First-principles data

LuAlTa2O8 [#44] by TASK → calculated E_gap 4.18 eV
Al3InP2As2 [Pmm2] by GGA-PBEsol → calculated E_gap 1.25 eV
Mn2As [P4/nmm], +3% uniaxial strain along [100], other dimensions held by GGA-PBEsol → calculated E_gap 0.00 eV
Na2PdH6 [#225] by HSE → calculated E_gap 3.83 eV